DFT (r2SCAN) predicts that Na2CeN2 (P-3m1) has a computed direct gap Eg,dir of 1.756 eV.
DFT (LDA) predicts that PbNbNO2 (P4/mmm) (at 3 GPa) has a mean atomic volume of 13 Å³ per atom.
DFT (r2SCAN) gives cuprous phosphate (Cu3PO4) (P-43m) a unit cell dimension a of 4.471 Å, a density of 5.306 g cm⁻³ and an average distance from each atom to its closest neighbor of 1.752 Å.
DFT (PBEsol) predicts that Mo3PtB4 (Pmmm) (+1% uniaxial strain along [100]) has an optical reflectivity at a wavelength of 589 nm of 58.74 %, a 589 nm refractive index of 3.120, an extinction coefficient at 589 nm of 3.643, a 193 nm refractive index of 1.978 and an extinction coefficient at 193 nm of 2.162.
DFT (LDA) gives NbMo3Se6Te2 (P3m1) (at p = 6 GPa) a N(E) within ~0.4 eV of EF of 0.299 states/eV per atom.
hybrid DFT (HSE06) predicts that Pb2CdBeS4 (P3m1) has a formation energy per atom of -0.5 eV atom⁻¹.
CHGNet 0.3.0 (machine-learned potential) predicts that La2Pd4Pt2Al (C2/m) (uniaxially strained by +1.2% along [001]) has an energy relative to the unstrained structure of 0.643 meV per atom and a longitudinal stress in uniaxial tension (+) or compression (−) of 0.902 GPa.
DFT (PBEsol) predicts that Cd2ZnS3 (Cc) has a Zn-site bond length averaged over the 4 nearest neighbours of 2.332 Å.
MACE-MPA-0 (machine-learned potential) gives AgSn (Cmcm) a mean atomic volume of 23 Å³ per atom.
DFT (r2SCAN) predicts that Ti5W4 (I4/mmm) has a N(E) within ~0.2 eV of EF of 1.342 states/eV per atom.
MACE-MPA-0 (machine-learned potential) predicts that Ir3GaB (R-3m) has a mean atomic volume of 14 Å³ per atom.
DFT (PBEsol) gives ZrWSn2S8 (C2/m) a N(E) within ~0.4 eV of EF of 0.382 states/eV per atom.
DFT (r2SCAN) predicts that Ca4MgTe5 (R-3m) (at p = 6 GPa) has an electron band mass of 0.34 m0.
HISS predicts that B2 VRu (Pm-3m) (at 4 GPa) has a computed energy band gap of 0.0 eV. Measurements on VRu (CsCl type, Pm-3m) at ambient pressure find a band gap of 0 eV (a metal, no gap).
DFT (r2SCAN) gives Sc3RuCoGa4 (P-6) (-2.4% biaxial strain in the (0001) plane, other dimensions held) an average distance from each atom to its closest neighbor of 2.571 Å, a shortest Sc nearest-neighbour distance of 2.603 Å and a distance from Sc to its farthest first-shell neighbor of 3.249 Å.
DFT (PBEsol) predicts that PuAl3 (Pm-3m) ((001) in-plane biaxial strain of +3%) has a N(E) within ~0.4 eV of EF of 1.133 states/eV per atom and an avg. in-plane stress (+ = tension) of 4.652 GPa.
rVV10 gives NbW2MoSe8 (P3m1) a second-order elastic constant C33 of 56.75 GPa, a second-order elastic constant C44 of 12.19 GPa and a Hill-averaged Poisson ratio of 0.254.
r2SCAN+D3(BJ) predicts that C6H10N2O4 (Ibam) has an electron band mass of 4.93 m0.
PBEsol+SOC gives La3Si2 (P4/mbm) a N(E) within ~0.2 eV of EF of 1.129 states/eV per atom.
HISS gives SrPbPCl (Pmm2) a computed direct gap Eg,dir of 1.940 eV and a median ħω of optical transitions of 4.607 eV.
DFT (PBEsol) predicts that BiTlF6 (Fm-3m) (uniaxially strained by +1.2% along [001]) has an electron band mass of 0.40 m0.
hybrid DFT (HSE06) gives InSbF6 (C2/m) (uniaxially strained by -3% along [100]) an electron band mass of 0.55 m0.
AM05 gives YCo5 (P6/mmm) (uniaxial ε_[11-20] = +2%, ε⊥ = 0) a computed energy band gap of 0.0 eV.
PET-OMat-S (machine-learned potential) predicts that W4Ru3Ir (Fmm2) has a formation energy per atom of 0.0 eV atom⁻¹.
DFT (LDA) gives Co2Nb3Ge4 (C2/m) a N(E) within ~0.2 eV of EF of 0.743 states/eV per atom, a spin polarisation near the Fermi level of -2.48 % and a maximum local spin moment of 0.261 Bohr magnetons.
PBEsol+DMFT gives Mo2Au (I4/mmm) (at p = 20 GPa) a maximum long-time d-shell magnetic moment in the paramagnetic phase of 0.105 Bohr magnetons, a maximum instantaneous local moment of a d shell of 1.756 Bohr magnetons and a m*/m_band of 1.111.
hybrid DFT (HSE06) gives VNi (P4/mmm) a Debye temperature from elastic constants of 504.7 K.
DFT (PBEsol) gives TiAu4 (Pnma) ((001) in-plane biaxial strain of +1.5%) (remark: doubtful) an energy relative to the unstrained structure of 6.300 meV per atom.
DFT (PBEsol) gives RuNi3Ag3Al (R3m) a net magnetic moment μ of 0.2 μB/atom.
PET-OMat-S (machine-learned potential) gives Sc2HfZr2Co2 (P1) (uniaxially strained by -1% along [100]) a mean atomic volume of 19 Å³ per atom.
PBEsol+DMFT predicts that Fe2AlB2 (Cmmm) (+2.4% uniaxial strain along [100]) has a maximum long-time d-shell magnetic moment in the paramagnetic phase of 0.737 Bohr magnetons, a maximum instantaneous local moment of a d shell of 1.800 Bohr magnetons and a m*/m_band of 2.246.
rev-vdW-DF2 predicts that Rb2TlLuCl6 (P4/mmm) has a computed direct gap Eg,dir of 1.549 eV.